Crystal, Symmetry, System, Method, Remark, Result
AcFBrI, -, "S substituting for F in a sheet, 1 in 9", DFT-HSE06, doubtful, conduction band minimum below the vacuum level 5.5 eV
Mg2ZnCdS4, Cm, -, SevenNet-0 (machine-learned potential), -, enthalpy of formation -1.1 eV per atom
WMo9Ge4Si2, P1, "neutral Mo vacancy (site 2 of 8), 32-atom cell", DFT-HSE06, -, DOS near E_F (about ±0.4 eV) 0.441 states/eV per atom
SrY4Se5, R-3m, -, PET-OMAD-S (machine-learned potential), -, G_Hill 30.49 GPa; Hill-averaged Young's modulus 80.28 GPa; elastic stiffness coefficient c11 112.5 GPa; elastic stiffness coefficient c12 43.94 GPa; elastic stiffness coefficient c13 61.17 GPa; elastic stiffness coefficient c33 97.89 GPa